{"formula": "ordered Hf0.25Ti0.75", "sg": "Cmcm", "xc": "PET-OMat-S (machine-learned potential)", "formation energy [eV per atom]": 0.04}
{"formula": "Nb2Ta2CN3", "sg": "P3m1", "xc": "PBEsol", "formation energy [eV per atom]": -0.99}
{"formula": "ScZr4", "sg": "I4/m", "xc": "TM", "formation energy [eV per atom]": 0.04}
{"formula": "La2BCl", "sg": "R-3m", "xc": "PBEsol", "formation energy [eV per atom]": -0.85}
{"formula": "In3Al2P2As3", "sg": "R3m", "xc": "HSE06", "formation energy [eV per atom]": -0.44}
{"formula": "Sn4TeSeS6", "sg": "R3m", "xc": "HSE06", "formation energy [eV per atom]": -0.37}
{"formula": "RhCu2Al3", "sg": "P4/mmm", "xc": "rSCAN", "remark": "doubtful: it includes the strain energy of another functional's geometry", "formation energy [eV per atom]": -0.51}
{"formula": "Ru3Cu2Ag", "sg": "P3m1", "xc": "HSE06", "remark": "doubtful: it includes the strain energy of another functional's geometry", "formation energy [eV per atom]": 0.27}
{"formula": "Ga2B2P3Sb", "sg": "R3m", "xc": "r2SCAN", "formation energy [eV per atom]": -0.16}
{"formula": "ScHf5", "sg": "P-62m", "xc": "PBEsol", "formation energy [eV per atom]": -0.02}
{"formula": "Ca2HgCuP2", "sg": "P-6m2", "xc": "PBEsol+D3", "formation energy [eV per atom]": -0.63}
{"formula": "LaInO3", "sg": "P21/m", "xc": "MS1", "remark": "doubtful: it includes the strain energy of another functional's geometry", "formation energy [eV per atom]": -2.59}
{"formula": "KCuF2", "sg": "R-3m", "xc": "HSE06", "formation energy [eV per atom]": -2.08}
{"formula": "MoP", "sg": "Pnma", "xc": "HSE06", "remark": "doubtful: it includes the strain energy of another functional's geometry", "formation energy [eV per atom]": -0.63}
{"formula": "Sc4InN5", "sg": "I4/m", "xc": "PET-OMAD-S (machine-learned potential)", "formation energy [eV per atom]": -1.62}
{"formula": "NbGa", "sg": "Cmcm", "xc": "PET-OMat-S (machine-learned potential)", "formation energy [eV per atom]": -0.32}
{"formula": "BaBi2O4", "sg": "Cmcm", "xc": "SCAN+rVV10", "remark": "doubtful: it includes the strain energy of another functional's geometry", "formation energy [eV per atom]": -1.70}
{"formula": "Mg2CdZnSe4", "sg": "I-42m", "xc": "PBEsol", "formation energy [eV per atom]": -0.91}
{"formula": "Cs2ZrCl6", "sg": "P-3m1", "xc": "WC", "remark": "doubtful: it includes the strain energy of another functional's geometry", "formation energy [eV per atom]": -2.07, "observed": "Cs2ZrCl6 (Fm-3m): formation enthalpy -1992 kJ/mol, or -2.294 eV/atom (298 K)"}
{"formula": "Ti3Ir2NiAl3", "sg": "P-62m", "xc": "LDA", "formation energy [eV per atom]": -0.81}
{"formula": "AlIrZn2", "sg": "I-4m2", "xc": "HSE06", "remark": "doubtful: it includes the strain energy of another functional's geometry", "formation energy [eV per atom]": -0.46}
{"formula": "SrMgGe", "sg": "Pnma", "xc": "LDA", "formation energy [eV per atom]": -0.60}
{"formula": "ScLa", "sg": "P4/nmm", "xc": "PBEsol", "formation energy [eV per atom]": 0.07}
{"formula": "BaLaCu4", "sg": "P6/mmm", "xc": "SG4", "formation energy [eV per atom]": -0.05}